Calculated properties

[HSE06+D3(BJ)] C6H14N4O4Te2 (P-1) (remark: doubtful: it includes the strain energy of another functional's geometry): formation enthalpy = -0.35 eV/atom
[r2SCAN] BeHg3Te4 (R3m): formation enthalpy = -0.19 eV/atom
[MS0] Ge2P4SiSn (I-4) (remark: doubtful: it includes the strain energy of another functional's geometry): formation enthalpy = 0.22 eV/atom
[HSE06] CdSnGe2P3As (P1) (remark: doubtful: it includes the strain energy of another functional's geometry): formation enthalpy = 0.02 eV/atom